Formula  Space group  System  Theory  Remark  Result
hafnium tritelluride (HfTe3)  P21/m, #11  tantalum replacing hafnium, 1 out of 8  optB88-vdW  doubtful: it includes the strain energy of another functional's geometry  substitution energy 1.55 eV
La6Ag2Zn  P-3m1  -  PBEsol  -  elastic constant C33 72.13 GPa; elastic constant C44 12.18 GPa; Poisson's ratio (Hill average) 0.355; longitudinal speed of sound in a polycrystal 2.916 km/s; transverse speed of sound in a polycrystal 1.384 km/s; elastic Debye temperature 151.4 K
(010) In2Al3P4Sb surface  Cm, #8  6.1 Å thick layer  HSE06  -  electron affinity 4.71 eV
Pd5Al3  Pbam, #55  tin replacing palladium (next to 6 Al and 7 Pd), 1 out of 20  SevenNet-0 (machine-learned potential)  -  substitution energy 1.45 eV